{"compound": "monoclinic ZrO2", "system": "germanium substituting for zirconium complexed with magnesium substituting for zirconium (Ge_Zr–Mg_Zr), charge -1, spin 1/2, about C1 symmetry, nucleus: Zr with 7 O at 2.09 to 2.21 Å, 3.12 Å from the atom with the most spin", "method": "r²SCAN on HSE06 geometries", "remark": "this charge is never the stable one; the isotropic part is numerically unsure by about 3 MHz; the isotropic part lacks core polarization; in a test radical the isotropic part was over 25% off the all-electron value", "⁹¹Zr isotropic hyperfine coupling constant [MHz]": 5.05}